Calculated properties

We ran r2SCAN on an extra K atom in amorphous SnO2 (charge +1, mean over cells' lowest sites) (remark: a learned potential made the glass) and found that its K Bader charge is 0.82 e and its M_tot is 0.0 μ_B.